DFT results

r2SCAN predicts that Zr$_2$Mn$_2$C$_3$ (C2/m) has an elastic stiffness constant C$_{44}$ of 124 GPa, an elastic stiffness constant C$_{55}$ of 92.5 GPa, an elastic stiffness constant C$_{66}$ of 166 GPa, an elastic stiffness constant C$_{15}$ of 11.7 GPa, an elastic stiffness constant C$_{25}$ of -19.0 GPa and an elastic stiffness constant C$_{35}$ of -10.1 GPa.
HSE06 gives Sr$_2$PtBr (P2$_1$/m) a calculated E$_g$ of 0.00 eV.
HSE06 gives Ni2AuTe3 (P-3m1, No. 164) a calculated E$_g$ of 0.00 eV.
r2SCAN gives Rb2PbBe2F8 (R-3m) a bandgap (r2SCAN, SOC not included) of 6.17 eV.
r²SCAN+rVV10 predicts that CsRbSiTe3 (C2/m) has an energy above the hull (EAH) of 6 meV atom⁻¹, an atomization energy per atom of 3.14 eV/atom, a theoretical density of 4.16 g/cm^3 and a formation energy with SOC of -0.814 eV/atom.
r2SCAN gives La$_3$Ga$_2$Ge$_2$ (C2/m) a mean imaginary dielectric constant ε₂ due to interband transitions at wavelengths of 800 to 2500 nm of 23.
r²SCAN+U predicts that TlNpTaO$_6$ (Imma) has an E$_{form}$ of -2.67 eV/atom.
r2SCAN gives BaTa$_2$O$_3$(PO$_4$)$_2$ (R-3m) a mean atoms-in-molecules (AIM) charge on Ba of 1.72 e, a mean atoms-in-molecules (AIM) charge on Ta of 3.13 e, a mean atoms-in-molecules (AIM) charge on P of 3.89 e and a mean atoms-in-molecules (AIM) charge on O of -1.43 e.